Computed values

[PBEsol] Al3 Nb2 Ti3 (P63/mcm, hexagonal): formation energy = -0.2 eV/atom
[MACE-MPA-0+D3(BJ) (machine-learned potential)] Lu1 O6 Sc2 Y1 (I-42m, tetragonal): formation energy = -3.6 eV/atom
[PET-OMat-S (machine-learned potential)] Ga1 Nb2 Rh1 (Pmmm, orthorhombic): formation energy = -0.4 eV/atom
[r2SCAN+rVV10] As2 In6 P1 Sb3 (Cm, monoclinic) (remark: doubtful: it includes the strain energy of another functional's geometry): formation energy = -0.1 eV/atom
[PBE] C3 N3 Ta4 Ti2 (P-62m, hexagonal) (remark: doubtful: it includes the strain energy of another functional's geometry): formation energy = -0.8 eV/atom
[PBE] ordered Sn0.5Si0.5O2 (Cmmm, orthorhombic): formation energy = -2.0 eV/atom
[SevenNet-l3i5 (machine-learned potential)] Lu1 O2 (P4/nmm, tetragonal): formation energy = -2.8 eV/atom
[PBE] Ge2 Ir1 Pd2 Ru1 (P-6m2, hexagonal) (remark: doubtful: it includes the strain energy of another functional's geometry): formation energy = -0.2 eV/atom
[rev-vdW-DF2] Mo1 Si6 W2 (C2/m, monoclinic) (remark: doubtful: it includes the strain energy of another functional's geometry): formation energy = -0.3 eV/atom
[PBEsol] Bi1 Cu1 F4 (Cmmm, orthorhombic): formation energy = -1.8 eV/atom
[PBEsol] Al1 As2 Ga2 Sb1 (Imm2, orthorhombic): formation energy = -0.2 eV/atom
[LDA] Au2 S4 Sn1 Tl2 (Ibam, orthorhombic) (remark: doubtful: it includes the strain energy of another functional's geometry): formation energy = -0.3 eV/atom